Simulation summary

Q: What does rVV10 give for CdPSeO2 (C2/m)?
A: The electron effective mass is 0.29 mₑ.

Task: estimate the PBEsol result for GaSc2AlN4 (Pmmm).
Answer: electron effective mass 0.27 mₑ

Task: estimate the PBEsol result for Zn3WN4 (I-42m) (remark: doubtful).
Answer: electron effective mass 0.64 mₑ

Task: estimate the HISS+SOC result for BeAg2PbSe4 (I-4).
Answer: electron effective mass 0.14 mₑ

Q: What does MS1 give for YScIn2N4 (Pmm2)?
A: The electron effective mass is 0.21 mₑ.

Q: What does LDA give for PoGa2S4 (I4/m)?
A: The electron effective mass is 0.29 mₑ.

Q: What does PBEsol+D3 give for Rb2KNaAu4Se2S2 (Imm2)?
A: The electron effective mass is 0.35 mₑ.

Q: What does rVV10 give for Sn2Pb2STe2Se (Pm)?
A: The electron effective mass is 0.20 mₑ.

Task: estimate the r2SCAN result for RbKScF5 (Pmmm) (remark: doubtful).
Answer: electron effective mass 3.69 mₑ

Q: What does r2SCAN+D4 give for Sr5MgSe6 (C2/m) (remark: doubtful)?
A: The electron effective mass is 0.41 mₑ.

Task: estimate the HLE16 result for ordered Cs2Se0.5Te0.5 (R-3m).
Answer: electron effective mass 0.43 mₑ

Q: What does r2SCAN+D3(BJ) give for TiSnPtS6 (P3m1)?
A: The electron effective mass is 0.94 mₑ.

Q: What does r2SCAN+D3(BJ)-ATM give for Lu2ZnTiO6 (R-3) (remark: doubtful)?
A: The electron effective mass is 2.18 mₑ.

Q: What does PBEsol give for PbAsO2I (Cmcm) (remark: doubtful: two programs disagree under PBEsol)?
A: The electron effective mass is 0.29 mₑ.

Q: What does optB88-vdW give for Cu2ZnHfSe4 (I-42m) (remark: doubtful)?
A: The electron effective mass is 0.57 mₑ.

Task: estimate the MN15-L result for Li2MgCdAs2 (P-4m2).
Answer: electron effective mass 0.31 mₑ

Q: What does r2SCAN give for Pb3ZnSe4 (Amm2)?
A: The electron effective mass is 0.23 mₑ.

Q: What does SCAN+rVV10 give for Be2Si2BiSb3 (C2)?
A: The electron effective mass is 0.30 mₑ.

Q: What does PBEsol+D3 give for BeZn2S3 (P3m1)?
A: The electron effective mass is 0.21 mₑ.

Task: estimate the HLE17 result for CsLiZnSe2 (I-4m2).
Answer: electron effective mass 0.28 mₑ

Task: estimate the HISS result for CuAgCdGeTe4 (I-4).
Answer: electron effective mass 0.10 mₑ

Q: What does r2SCAN give for Si3GeS4Se4 (P1)?
A: The electron effective mass is 1.00 mₑ.

Task: estimate the optB88-vdW result for Mg2Cd3ZnSe6 (P-4m2).
Answer: electron effective mass 0.11 mₑ

Task: estimate the M11-L result for Sc2S2Te (Immm).
Answer: electron effective mass 1.00 mₑ

Task: estimate the PBEsol result for K2YInO4 (P2/m).
Answer: electron effective mass 0.34 mₑ

Task: estimate the rMS-RPBEl result for In3YSb2S6 (Cm) (remark: doubtful).
Answer: electron effective mass 0.43 mₑ

Q: What does r2SCAN give for Cd4MgS4Se (R3m)?
A: The electron effective mass is 0.17 mₑ.

Task: estimate the r2SCAN+SOC result for CdZn3SeTe2S (Pm).
Answer: electron effective mass 0.13 mₑ

Q: What does PBEsol give for LiAgIn2Se3S (P1)?
A: The electron effective mass is 0.12 mₑ.

Task: estimate the r2SCAN result for Cs2MgPbTe4 (I-42m).
Answer: electron effective mass 0.48 mₑ

Q: What does r2SCAN+D4 give for Ba3ZnO4 (Cmmm)?
A: The electron effective mass is 0.38 mₑ.

Q: What does r2SCAN give for KLaTi2O6 (C2/m) (remark: doubtful)?
A: The electron effective mass is 1.64 mₑ.